{"formula": "Pd3ZnB", "sg": "Cc, monoclinic", "xc": "r2SCAN meta-GGA", "elastic modulus c44 [GPa]": 34.2, "elastic modulus c55 [GPa]": 36.3, "elastic modulus c66 [GPa]": 65.1, "elastic modulus c15 [GPa]": 44.7, "elastic modulus c25 [GPa]": 10.4, "elastic modulus c35 [GPa]": -3.8}
{"formula": "Sr2AgGe2Si", "sg": "Fmmm, orthorhombic", "xc": "r2SCAN meta-GGA", "elastic modulus c44 [GPa]": 31.2, "elastic modulus c55 [GPa]": 55.2, "elastic modulus c66 [GPa]": 31.5}